* cubic MgMnRhPt (space group F-43m): r2SCAN mean density of states in a window of roughly ±0.2 eV centred on E_F 0.336 states/eV per atom, average v_F 6.522 10⁵ m/s, spin polarization around the Fermi energy 2.28 %, G_VRH 74.92 GPa, VRH Young's modulus 193.3 GPa, C11 221.1 GPa
* tetragonal NiCo4 (space group I4/mmm): PBEsol mean density of states in a window of roughly ±0.2 eV centred on E_F 1.097 states/eV per atom, spin polarization around the Fermi energy -72.88 %, maximum spin magnetic moment on a single atom 1.638 Bohr magnetons
* orthorhombic TaNiB (space group Cmcm), at a pressure of 4 GPa: PBEsol mean density of states in a window of roughly ±0.2 eV centred on E_F 0.343 states/eV per atom
* Ca2In (space group P-62m), on the lattice of Sr2In: r2SCAN mean density of states in a window of roughly ±0.2 eV centred on E_F 0.673 states/eV per atom, G_VRH 9.68 GPa, VRH Young's modulus 22.93 GPa, C11 25.08 GPa, C12 6.21 GPa, C13 8.50 GPa
* monoclinic Zr2CN (space group C2/m), using the Ti2CN cell parameters: r2SCAN mean density of states in a window of roughly ±0.2 eV centred on E_F 0.198 states/eV per atom
* tetragonal Pt2Ag3 (space group I4/mmm): PBEsol mean density of states in a window of roughly ±0.2 eV centred on E_F 0.499 states/eV per atom, G_VRH 49.00 GPa, VRH Young's modulus 134.5 GPa, C11 283.8 GPa, C12 105.2 GPa, C13 148.5 GPa
* tetragonal AuNiP (space group P4/nmm), using the RhNiP cell parameters: PBEsol mean density of states in a window of roughly ±0.2 eV centred on E_F 0.548 states/eV per atom, C11 406.2 GPa, C12 368.5 GPa, C13 298.2 GPa, C33 486.4 GPa, C44 -36.32 GPa
* rhombohedral Ti3FeTe6 (space group R-3): r2SCAN mean density of states in a window of roughly ±0.2 eV centred on E_F 0.646 states/eV per atom, G_VRH 44.09 GPa, VRH Young's modulus 105.3 GPa, C11 106.5 GPa, C12 26.07 GPa, C13 37.42 GPa